[r2SCAN] Fe8Co2Ga (C2/m), (100) surface: specific surface energy = 2.27 J m⁻²
[r2SCAN+rVV10] RbAuTe (P6_3/mmc), (11-21)-oriented surface: specific surface energy = 0.39 J m⁻²
[r2SCAN] ZnGaAlS4 (I-4), (101)-oriented surface: specific surface energy = 0.73 J m⁻²
[r2SCAN+rVV10] Mg2Al2Se5 (P-3m1), (0001)-oriented surface: specific surface energy = 0.12 J m⁻²
[r2SCAN+rVV10] HgCl2 (Pnma), (011)-oriented surface: specific surface energy = 0.21 J m⁻²
[r2SCAN+rVV10] In4SeS5 (Pmmn), (100)-oriented surface: specific surface energy = 0.52 J m⁻²
[r2SCAN+rVV10] ScSb3Te6 (R-3m), (0001)-oriented surface: specific surface energy = 0.15 J m⁻²
[r2SCAN] CaLaZn10 (Pmmm), (013) surface: specific surface energy = 1.15 J m⁻²
[r2SCAN] Fe2Ni9Sb (P-3m1), (02-21)-oriented surface: specific surface energy = 1.82 J m⁻²
[r2SCAN] Ba8In8O19 (Cm), (13-1)-oriented surface (remark: may be polar): specific surface energy = 0.99 J m⁻²
[r2SCAN] Bi4MgTe7 (P-3m1), (10-13) surface: specific surface energy = 0.31 J m⁻²
[r2SCAN+U] double perovskite Mn2CrSbO6, (100)-oriented surface: specific surface energy = 1.32 J m⁻²
[r2SCAN] SmPdIn (P-62m), (20-21) surface: specific surface energy = 1.14 J m⁻²
[r2SCAN] Tm2Te4O11 (C2/c), (201)-oriented surface: specific surface energy = 0.47 J m⁻²
[r2SCAN] Cu2HfGa (P6_3/mmc), (11-21)-oriented surface (remark: perhaps lowered by a distortion): specific surface energy = 1.95 J m⁻²
[r2SCAN+rVV10] Au3TiTe4 (P-43m), (100)-oriented surface: specific surface energy = 0.45 J m⁻²
[r2SCAN+rVV10] Zn2Sn2As3P (C2), (100)-oriented surface: specific surface energy = 0.88 J m⁻²
[r2SCAN] Hf3TiO8 (P-1), (11-2) surface: specific surface energy = 1.26 J m⁻²
[r2SCAN] Ni3RuSi4 (Pm), (010)-oriented surface, non-spin-polarized: specific surface energy = 1.97 J m⁻²
[r2SCAN] strontianite (SrCO3), (201)-oriented surface: specific surface energy = 0.59 J m⁻²
[r2SCAN] Ni7PdSi8 (P-1), (100)-oriented surface, non-spin-polarized: specific surface energy = 1.77 J m⁻²
[r2SCAN] AgPtO2 (P2/m), (100)-oriented surface (remark: perhaps lowered by a distortion): specific surface energy = 0.94 J m⁻²
[r2SCAN] NbW4 (R-3m), (01-12)-oriented surface: specific surface energy = 3.63 J m⁻²
[r2SCAN+U] NiTiF6 (R-3), (0001)-oriented surface: specific surface energy = 0.46 J m⁻²